ωB97M-V//ωB97X-D3(BJ) predicts that gaseous GeCl2(OSiMe3) (name: dichloro(trimethylsiloxo)germanium) (remark: not checked against measurements) has an adiabatic ionization energy of 7.75 eV.
ωB97M-V//ωB97X-D3(BJ) predicts that the gas-phase ion-pair formation e⁻ + GeMe3(CH2tBu) → GeMe2(CH2tBu)⁺ + CH3⁻ + e⁻ (remark: not checked against measurements) has a thermochemical threshold energy at 0 K of 9.32 eV.
DFT-LDA gives B1 BeO (remark: this method missed its lab check; the rock-salt cell is probably only metastable; the soft mode is very sensitive to the pseudopotentials) a static dielectric constant (at 0 K) of 232.0.
r2SCAN meta-GGA gives the H2O/2OH defect from one additional water molecule in reduced-density a-InGaZnO4 (5.53 g/cm³) (at a site beside a void where it rests at charge 0 as two hydroxyls, with O bonded to Zn at 1.92 Å, In at 2.13 Å, and O bonded to Zn at 1.89 Å, Zn at 1.93 Å, Fermi level at the conduction band minimum, against water vapour) (remark: a learned potential made the glass; not checked against measurements, and a related check on crystals missed; without dispersion; one site in one model) a formation energy (charge 0) of -1.13 eV.
r²SCAN-D4/SMD//B3LYP-D4 with 12 explicit outer waters predicts that the solution-phase equilibrium C6H4N3⁻ + [Sn(H2O)5]²⁺ ⇌ [Sn(C6H5N3)(OH)(H2O)2]⁺ + 2 H2O (solvent: water) (ligand, in any protonation state: benzotriazole) (remark: the same calculation in ωB97M-V/SMD missed its lab check; the method's mean absolute error on like measurements is 1.9 log units) has a log10 of the binding constant at 25 °C of 2.4.
r2SCAN meta-GGA predicts that O interstitial in amorphous In-Ga-Zn-O (In:Ga:Zn = 4:2:3) (charge -2, as an oxide ion, with O bonded to Zn at 2.05 Å, Zn at 2.08 Å, In at 2.19 Å, In at 2.34 Å) (remark: a learned potential made the glass) has a highest harmonic wavenumber of the defect's atoms, with the host held of 480 cm-1 and a Bader charge of that O of -1.29 e.
B2GP-PLYP-D3(BJ)//ωB97X-D3(BJ) predicts that the gas-phase dissociative ionization e⁻ + Si(OH)3(OEt) → Si(OH)2(OEt)⁺ + OH + 2 e⁻ (remark: not checked against measurements) has a thermochemical threshold energy at 0 K of 12.13 eV.
HSE06 ΔSCF on r²SCAN+rVV10 geometries gives a C atom (in C5H13OSi; bonded to 3 H and Si; one of 2 alike) of the adsorbed product of the step O-SiMe2(NMe2)* + iPrOH → O-SiMe2(OiPr)* + HNMe2 (earlier: SiMe2(NMe2)2 binds at O-H and loses NMe2 as HNMe2) on (101) surface of α-cristobalite SiO2 with a single-silanol density of 4.9 nm⁻² (coverage 0.61 per nm²) (remark: its lab check passed, but had no case like this; the product may have lower forms) a core-level C 1s binding energy (from the vacuum level of the adsorbate-free surface, calibrated to one measured line) of 290.15 eV.
ωB97X-D3(BJ) gives gaseous ZrF4(OMe2) (name: (dimethyl ether)tetrafluorozirconium) a Hirshfeld charge on the Zr atom of 0.89 e, a Hirshfeld charge on each F atom of -0.28 e and a Hirshfeld charge on the dimethyl ether ligand of 0.25 e.
r2SCAN meta-GGA predicts that an O atom (bonded to 2 In and 2 Ga; to 2 In and 1 Ga without the defect; 3.99 Å from the defect) at interstitial H (charge -1; as a hydroxyl; nearest metals Ga at 2.5 Å, In at 2.6 Å, Ga at 2.7 Å, In at 2.7 Å and In at 3.5 Å) in amorphous In-Ga-O with In:Ga = 1:2 (remark: not checked against measurements; a learned potential made the glass; metals trap two of the electrons, and in HSE06 such forms are almost never as stable as charge +1; includes a lasting rearrangement of the glass; without the cell's charged background, about 0.2 eV higher per unit of positive charge; with the core hole its sign may differ) has an initial-state O 1s binding-energy shift (relative to its element's mean in the defect-free film) of -0.28 eV and an initial-state O 1s binding-energy shift (relative to the same atom without the defect) of 0.83 eV.
PBEsol + Landauer transport predicts that Co_Cu substitution at the (112)[1-10] STGB in θ-CuAl2 (1.21 solute atoms per nm²) (remark: the same calculation in r2SCAN missed its lab check on pure metals' clean boundaries; may include another fault beside the boundary; a lower structure may exist; may not be converged) has a specific resistance added to the clean boundary's of 0.061 fΩ m², a specific resistance of 0.577 fΩ m², a mean electron reflection probability of 37.2 % and a Landauer conductance per area of 0.6450 ×10¹⁵ S/m².
r²SCAN+rVV10 gives the reaction Mo(MeCp)(CO)2(NO) → Mo(MeCp)(CO)(NO)* + CO (Mo(MeCp)(CO)2(NO) = dicarbonyl(methylcyclopentadienyl)(nitrosyl)molybdenum) on Si(100)-(2×1):H with one H per dimer atom (1.18 nm² cell) (remark: not checked against measurements) a reaction energy (from the separated reactants to the adsorbed products) of 0.28 eV, a reaction energy (from the separated reactants to the separated products) of 0.42 eV and a desorption energy of the gaseous product of 0.13 eV.
transition-state theory on HSE06-D3(BJ)//r²SCAN+rVV10 (no better than guessing on published processes) gives the initial uptake of MoOF4 with no inhibitor on Cu2O(100) with 5.6 bridging OH per nm² (a model of copper's native oxide) versus amorphous SiO2 with 4.1 OH per nm² (precursor at 10 Pa) (remark: r2SCAN+rVV10 missed its lab check on sticking probabilities; first steps on ideal surfaces, not a film's selectivity; one patch of a glass that a learned potential made; the slab has a lower form; this approach missed its lab check on selectivity) a log10 of the uptake rate on oxidised Cu over that on SiO2 (250 °C) of 0.2, a log10 of the uptake rate on oxidised Cu over that on SiO2 (400 °C) of 1.0 and a log10 of the uptake rate on oxidised Cu over that on SiO2 (550 °C) of 1.6.
DFT (PBEsol) predicts that Ba2TiO4 (Ruddlesden-Popper) (stress-free, space group Cmcm, the ideal Ruddlesden-Popper cell's axes a ≤ b, single domain at 0 K and fixed strain) (remark: the same calculation in r2SCAN+rVV10 missed its lab check; functionals give different space groups) has a permittivity between fields of ±1 MV/cm (along b) of 165, a polarization induced by 1 MV/cm (along b) of 14.48 μC/cm² and an energy density stored at 1 MV/cm (along b) of 2.84 J/cm³.
r2SCAN meta-GGA predicts that yttrium and tantalum co-doped ZrO2, monoclinic P21/c polymorph, 6.25% and 6.25% of cation sites respectively (clamped to the polar phase's (001) plane at -2% biaxial strain, in its own lowest orientation, one quasi-random Zr28Y2Ta2O64 cell) (remark: not checked against measurements) has an energy relative to the polar Pca21 film of -35.2 meV per formula unit.
DFT-LDA predicts that α-PbO2-type TiO2 with 2 Ce substituted for Ti per 8 formula units (one quasi-random cell, stress-free) (remark: the same calculation in r2SCAN+rVV10 missed its lab check; the rutile cell is partly reconstructed; the α-PbO2-type cell is partly reconstructed; these methods wrongly put other TiO2 phases below rutile; the α-PbO2-type cell's phonons weren't tested) has an energy relative to the rutile phase of -113.4 meV per formula unit.
transition-state theory on rev-vdW-DF2//r²SCAN+rVV10 gives the reaction Ru(tmm)(CO)3 → C7H5O3Ru* + H* (by C-H scission; Ru(tmm)(CO)3 = tricarbonyl(trimethylenemethane)ruthenium) at a full inhibitor layer of (dimethylamino)trimethylsilane (bound by SiMe3(NMe2) → SiC5H14N* + ½ H2; 1.8 per nm²) on clean Pt(111) (1.67 nm² cell, gas at 10 Pa) (remark: not checked against measurements; other bonds change too; the inhibitors move aside, over an unknown barrier; with estimated vibrations) a log10 of the net rate per site in s⁻¹, ignoring competing reactions (150 °C) of -16.5, a log10 of the net rate per site in s⁻¹, ignoring competing reactions (250 °C) of -13.7 and a log10 of the net rate per site in s⁻¹, ignoring competing reactions (350 °C) of -11.8.
DD-PBE0 on HSE06 geometries gives an Au_i center in monoclinic HfO2 (space group P21/c) (charge 0, spin 1/2, about C1 symmetry, nucleus: O with 4 Hf at 2.13 to 2.33 Å, 2.95 Å from the atom with the most spin) (remark: this charge is never the stable one; the sign means little, as η is near 1) a quadrupole coupling eQVzz/h of ¹⁷O of 0.32 MHz.
rev-vdW-DF2 predicts that the elementary step cyclo[CH2CHCHCH2CHCHCHCH]* + O* -> cyclo[CH2CHCHCHCHCHCHCH]* + OH* on the Cu(111) surface has a C-H distance in the transition state (breaking bond) of 1.29 Å, a H-O distance in the transition state (forming bond) of 1.35 Å, a magnitude of the transition state's imaginary frequency (rigid slab) of 1034 cm-1, a net Bader charge on the adsorbate in the transition state of -0.96 e and a zero-point correction to the forward barrier of -0.14 eV.
LAK + Boltzmann transport with a constant relaxation time gives the Ca-In compound Ca2In (space group Pnma) (r2SCAN structure, axes b < a < c) (remark: the same calculation in r2SCAN missed its lab check on Hall coefficients for a constant mean free path) an ordinary weak-field Hall coefficient at 295 K (negative if electron-like) (field along a) of -7.56 ×10⁻¹⁰ m³/C, an ordinary weak-field Hall coefficient at 295 K (negative if electron-like) (field along b) of -6.05 ×10⁻¹⁰ m³/C, an ordinary weak-field Hall coefficient at 295 K (negative if electron-like) (field along c) of -8.73 ×10⁻¹⁰ m³/C and an ordinary weak-field Hall coefficient at 295 K (negative if electron-like) (averaged over directions) of -7.45 ×10⁻¹⁰ m³/C.
PBEsol on rescaled r²SCAN geometries predicts that a freestanding 1.21-nm-thick (110)-oriented thin film of Rh (space group Fm-3m) (9 atomic layers, with 9.8 O atoms/nm² adsorbed in an ordered layer on the top face) (remark: this method missed its lab check on elements' work functions) has a work function (mean of the top and bottom faces) of 5.90 eV.
r²SCAN+rVV10 predicts that an undercoordinated Si atom with three Si neighbours near the interface of a HfO2/SiO2 stack on Si(001) (0.6 Å into the Si from interface 4, the lower (001) face of Si against SiO2, total charge 0, reaction: Si-H + H2O → Si-OH + H2) (remark: one path at one site in one model; an end point may not be fully relaxed; the products have a lower arrangement; not checked against measurements) has a reverse barrier of 1.70 eV.
CCSD(T)//ωB97X-D3(BJ) gives the gas-phase dissociative ionization e⁻ + V(O)Me → VO⁺ + CH3 + 2 e⁻ (remark: not checked against measurements; some of this molecule's thresholds have a large triples correction) a thermochemical threshold energy at 0 K of 9.65 eV.
r2SCAN meta-GGA predicts that the V_Al-V_N associate in wurtzite AlN (space group P63mc) (charge 0) has a Bader charge of N (mean over 2 atoms 2.5 Å from the defect's centre) of -2.32 e, a Bader charge of N (one atom 2.6 Å from the defect's centre) of -2.32 e, a Bader charge of Al (mean over 2 atoms 2.7 Å from the defect's centre) of 2.32 e, a Bader charge of Al (one atom 2.9 Å from the defect's centre) of 2.40 e, a Bader charge of Al (one atom 3.0 Å from the defect's centre) of 2.36 e and a Bader charge of Al (mean over 2 atoms 3.2 Å from the defect's centre) of 2.40 e.
r²SCAN-D4//PBE0-D3(BJ) gives the gas-phase reaction Rh(EtCp)(CO)2 + H2 → RhH(CO)2 + EtCpH (remark: not checked against measurements) a reaction enthalpy at 298 K of 185.4 kJ/mol.
HSE06 hybrid DFT gives the Li-Rh-In compound LiRhIn2 (space group Fm-3m) (remark: not checked against measurements) a ballistic conductance per area (across the (001) plane) of 0.803 ×10¹⁵ S/m², a ballistic conductance per area (across the (110) plane) of 0.773 ×10¹⁵ S/m², a ballistic conductance per area (across the (111) plane) of 0.807 ×10¹⁵ S/m² and a ballistic conductance per area (mean over all planes) of 0.794 ×10¹⁵ S/m².
r²SCAN + a wind-force scattering model predicts that the hop of a single Cr impurity into an adjacent Nb vacancy in Nb (space group Im-3m) (2.86 Å jump with fractional vector 0.5, 0.5, 0.5) (remark: this method missed its lab check; its sign is often wrong in transition metals) has an electron-wind coefficient K, the wind's effective charge times the resistivity (negative if pushed along the electron flow) (current along the jump) of 56 μΩ cm.
PBEsol (partly with r²SCAN force constants) + T-matrix and Boltzmann transport gives a Mo_C center in 3C-SiC (charge +2, Mo relaxed off the site, no free-carrier scattering, 1e20 defects/cm³) (remark: the same calculation in r2SCAN missed its lab check on dopants that give free carriers; the defect's scattering is probably a little low; from a small supercell, whose images affect the defect strongly) a mean phonon-defect scattering rate from the force-constant change alone (2 THz) of 0.52 ns⁻¹, a mean phonon-defect scattering rate from the force-constant change alone (3 THz) of 4.0 ns⁻¹, a mean phonon-defect scattering rate from the force-constant change alone (4 THz) of 35 ns⁻¹, a mean phonon-defect scattering rate from the force-constant change alone (6 THz) of 130 ns⁻¹, a mean phonon-defect scattering rate from the force-constant change alone (8 THz) of 170 ns⁻¹ and a mean phonon-defect scattering rate from the force-constant change alone (12 THz) of 140 ns⁻¹.
r²SCAN ΔSCF on r²SCAN+rVV10 geometries predicts that an O atom (bonded to C; one of 3 alike) of intact adsorbed Mo(CO)6 on clean W(110) (coverage 0.88 per nm²) (remark: its lab check passed, but had no case like this; at best metastable, as a reacted form is lower; a charge-transfer final state, so the main line may lie higher) has a core-level O 1s binding energy (from the Fermi level, calibrated to one measured line) of 532.82 eV.
PBE0-D3(BJ)//ωB97X-D3(BJ) gives the gas-phase electron-impact dissociative ionization e + CHFBr2 → CHFBr⁺ + Br + 2e a thermochemical threshold energy at 0 K of 11.09 eV.
DFT-LDA predicts that magnesium- and silicon-codoped wurtzite AlN, with 12.5% and 12.5% of cation sites occupied, respectively (stress-free, one quasi-random Al36Mg6Si6N48 cell, uniform polarization reversal through the layered hexagonal structure) (remark: not checked against measurements) has a switching barrier of 188.8 meV per formula unit, an energy of the reversed state relative to the start, with the dopants left in place of -1.1 meV per formula unit and a spontaneous polarization (half the charge switched along c) of 135.7 μC/cm².
r2SCAN meta-GGA predicts that an O atom (bonded to 2 In and 2 Zn; 2.62 Å from the defect) at an O vacancy holding one H (charge -1; as H on metal; the missing O was bonded to 2 Ga and 1 Zn; nearest metals Ga at 1.6 Å, Zn at 2.0 Å, In at 3.0 Å, Zn at 3.2 Å and Zn at 3.4 Å) in amorphous In-Ga-Zn oxide (In:Ga:Zn = 1:1:2) (remark: such values missed their lab check; a learned potential made the glass; it may ionize in a larger cell; metals trap two of the electrons, and in HSE06 such forms are almost never as stable as charge +1; includes a lasting rearrangement of the glass) has a quadrupole coupling C_Q of ¹⁷O of -2.60 MHz and a field-gradient asymmetry η of 0.56.